Simulation summary

HSE06 (relaxed in HSE06) gives N_O in amorphous In-Ga oxide (In:Ga = 2:1) (parent site O, CN = 3: Ga (1.83 Å), In (2.11 Å), In (2.19 Å)) (remark: a learned potential made the glass; not checked against measurements, and a related check on crystals missed; the RPA puts such levels lower in energy; one site in one model) a transition level below conduction band (+1/-1) of 0.66 eV.

HSE06 (relaxed in HSE06) predicts that hydrogen interstitial (H_i) in a-In-Ga-Zn-O with In:Ga:Zn = 2:3:1 (N = 174 atoms, sample 3) (remark: a learned potential made the glass; not checked against measurements; the RPA puts such levels lower in energy) has a transition level below conduction band (+1/-1, between each charge's most stable site, counting only the hydride at -1) of -0.62 eV and a transition level below conduction band (+1/-1, between each charge's most stable site) of -0.29 eV.